We ran mBJ on LiVSe2 (R3m, no. 160) ((0001)-plane biaxial strain: -0.75%) (remark: doubtful) and found that its hole eff. mass (directional harmonic avg.) is 1.467 m₀.

We ran DFT-PBEsol on SrMg4Ag5 (P4/mmm, no. 123) and found that its density is 6.127 g/cc, its ⟨dNN⟩ is 2.891 Å, its cell parameter a is 3.417 Å, its c-axis length is 16.81 Å and its Mg-site bond length averaged over the 14 nearest neighbours is 3.078 Å.

When Cu2MoBr6 (R-3, no. 148) (cell parameters taken from Cu2MoCl6) is calculated with SOGGA, the density of states within about 0.2 eV of the Fermi energy is 0.407 states/eV per atom, the spin polarization around the Fermi energy is 99.72 % and the largest on-site spin moment is 1.687 Bohr magnetons.

When silicon monotelluride (P6_3mc, no. 186) is calculated with vdW-DF (remark: doubtful: the gap is so narrow that the bands may be crossed or inverted), the computed VBM–CBM gap is 0.14 eV. Experiment gives SiTe (amorphous) an optical gap of 1.24 eV (mobility edge to mobility edge transition, pump-probe reflectivity).